The neutral point defect Ta_Ga in TaPt₆Ga (P4/mmm, No. 123) (32-atom cell) was studied in r2SCAN+SOC, where its electronic density of states near the Fermi level (within about 0.4 eV) equals 0.444 states/eV per atom. BaSrNiF₆ (P3m1, No. 156) was studied in GGA-PBEsol (remark: doubtful), where its electron effective mass m* equals 4.54 m_e. NbTeSeI2 (C2/m) was studied in TASK, where its electron effective mass m* equals 0.81 m_e. The (0001) surface of Au2Bi3 (P63/mmc) (6.7 Å film) was studied in GGA-PBEsol, where its workfunction equals 4.3 eV.